With HSE06 hybrid DFT, we obtain for NaMg6AlGe3O13(OH)F [P-1, #2] an integrated molar absorption coefficient of the strongest IR line at the HSE06 level of 1447 km/mol per formula unit, a volume-normalised total infrared band strength at the HSE06 level of 45.99 km/mol per Å³, a relative contribution of the most intense peak to the total infrared intensity at the HSE06 level of 10 % and a frequency of the highest optical mode at Γ calculated with the HSE06 hybrid functional, neglecting LO–TO splitting of 3880 cm⁻¹.